DFT results

| crystal | case | method | remark | highest filled level relative to the polar Pca21 film's (aligned at the anions) [eV] | lowest empty level relative to the polar Pca21 film's (aligned at the anions) [eV] |
|---|---|---|---|---|---|
| Hf0.5Zr0.5O2:Ba (6.25 cat%) in the monoclinic P21/c phase with compensating V_O on 3.12% of sites | coherent with the (111) plane of the polar phase at -2% biaxial strain, in its own most stable orientation, one SQS supercell (Hf15Zr15Ba2O62) | HSE06 on r2SCAN+rVV10 geometries | not checked against measurements | 0.02 | -0.07 |
| Lu-doped tetragonal (P42/nmc) Hf0.5Zr0.5O2 with Lu on 6.25% of cation sites and compensating vacancies on 1.56% of O sites | coherent with the (111) plane of the polar phase at +2% biaxial strain, in its own most stable orientation, one SQS supercell (Hf15Zr15Lu2O63) | HSE06 on r2SCAN+rVV10 geometries | not checked against measurements; the tetragonal cell is distorted, and is tetragonal only on average | -0.02 | 0.61 |
| monoclinic (P21/c) ZrO2 with Mg on 6.25% of the cation sites and compensating vacancies on 3.12% of the O sites | clamped to the polar phase's (001) plane at 0% biaxial strain, in its own lowest orientation, one quasi-random Zr30Mg2O62 cell | HSE06 on r2SCAN+rVV10 geometries | not checked against measurements; the polar phase is strongly distorted | -0.13 | -0.35 |
| ZrO2 (polar orthorhombic Pca2₁) doped with Be on 3.12% of the cation sublattice and charge-balanced by vacancies on 1.56% of O sites | coherent with the (111) plane of the polar phase at 0% biaxial strain, in its own most stable orientation, one SQS supercell (Zr31BeO63) | HSE06 on r2SCAN+rVV10 geometries | not checked against measurements | 0.00 | 0.00 |
| Gd-doped tetragonal (P42/nmc) Hf0.5Zr0.5O2 with Gd on 12.5% of cation sites and compensating vacancies on 3.12% of O sites | coherent with the (001) plane of the polar phase at 0% biaxial strain, in its own most stable orientation, one SQS supercell (Hf14Zr14Gd4O62) | HSE06 on r2SCAN+rVV10 geometries | not checked against measurements; the tetragonal cell is distorted, and is tetragonal only on average; 4f levels left out | 0.02 | 0.20 |
| Ca-doped tetragonal (P42/nmc) HfO2 with Ca on 6.25% of cation sites and compensating vacancies on 3.12% of O sites | coherent with the (001) plane of the polar phase at +2% biaxial strain, in its own most stable orientation, one SQS supercell (Hf30Ca2O62) | HSE06 on r2SCAN+rVV10 geometries | not checked against measurements; the tetragonal cell is distorted, and is tetragonal only on average | -0.06 | 0.75 |
| monoclinic (P21/c) ZrO2 with La on 6.25% of the cation sites and compensating vacancies on 1.56% of the O sites | clamped to the polar phase's (001) plane at -3% biaxial strain, in its own lowest orientation, one quasi-random Zr30La2O63 cell | HSE06 on r2SCAN+rVV10 geometries | not checked against measurements | -0.05 | -0.09 |
| antipolar o-HfO2 (Pbca) with Ti substituted at 6.25% of the cation sites | coherent with the (001) plane of the polar phase at 0% biaxial strain, in its own most stable orientation, one SQS supercell (Hf30Ti2O64) | HSE06 on r2SCAN+rVV10 geometries | not checked against measurements | -0.12 | -0.09 |
| antipolar orthorhombic Pbca HfO2 with a gadolinium cation fraction of 6.25% and a compensating oxygen-vacancy concentration of 1.56% of O sites | coherent with the (001) plane of the polar phase at -2% biaxial strain, in its own most stable orientation, one SQS supercell (Hf30Gd2O63) | HSE06 on r2SCAN+rVV10 geometries | not checked against measurements; 4f levels left out | -0.14 | 0.50 |
| Ca-doped tetragonal (P42/nmc) Hf0.5Zr0.5O2 with Ca on 6.25% of cation sites and compensating vacancies on 3.12% of O sites | coherent with the (001) plane of the polar phase at 0% biaxial strain, in its own most stable orientation, one SQS supercell (Hf15Zr15Ca2O62) | HSE06 on r2SCAN+rVV10 geometries | not checked against measurements; the tetragonal cell is distorted, and is tetragonal only on average | -0.03 | 0.50 |
| Sc-doped tetragonal (P42/nmc) Hf0.5Zr0.5O2 with Sc on 12.5% of cation sites and compensating vacancies on 3.12% of O sites | coherent with the (001) plane of the polar phase at 0% biaxial strain, in its own most stable orientation, one SQS supercell (Hf14Zr14Sc4O62) | HSE06 on r2SCAN+rVV10 geometries | not checked against measurements | -0.09 | 0.35 |
| antipolar orthorhombic Pbca Hf0.5Zr0.5O2 with a beryllium cation fraction of 3.12% and a compensating oxygen-vacancy concentration of 1.56% of O sites | coherent with the (111) plane of the polar phase at +2% biaxial strain, in its own most stable orientation, one SQS supercell (Zr16Hf15BeO63) | HSE06 on r2SCAN+rVV10 geometries | not checked against measurements | -0.09 | -0.10 |
| O-deficient monoclinic ZrO2 (P21/c) with 3.12% of O sites vacant and uncompensated | clamping: polar-phase (001) plane at +2% biaxial strain, orientation: lowest in energy for this phase, cell: Zr32O62 | HSE06 on r2SCAN+rVV10 geometries | not checked against measurements | 0.57 | 0.02 |
| ZrO2 (polar orthorhombic Pca2₁) doped with In on 6.25% of the cation sublattice and charge-balanced by vacancies on 1.56% of O sites | coherent with the (001) plane of the polar phase at +2% biaxial strain, in its own most stable orientation, one SQS supercell (Zr30In2O63) | HSE06 on r2SCAN+rVV10 geometries | not checked against measurements | -0.02 | 0.02 |